Simulation summary

(100) face of silicon, 2×1 reconstructed and covered with one hydrogen per dimer atom, after 0.8 hydrogen atoms per square nanometer are swapped for chlorine, recoil ejection of SiCl from the surface, SiCl with 3 Si-Si bonds to the surface given a translational kick straight out along the normal, its Si starting 1.94 Å under the highest atom, in a 1.18 nm² cell at 0 K / HSE06 on r2SCAN geometries (remark: the same calculation in r2SCAN missed its lab check on differences between elements' cohesive energies) / energy cost of removing a neutral SiCl group with both fragment and surface held rigid 6.48 eV
r-TiO2 (rutile phase), (110) film strained 50% of the way to the lattice of MoO2, space group Imma / GGA-PBEsol (remark: not checked against measurements) / min. optical phonon freq. at Γ (24 atoms/cell, no NAC) 53 cm⁻¹ / highest zone-centre optical phonon frequency in the 24-atom cell without LO-TO splitting 795 cm⁻¹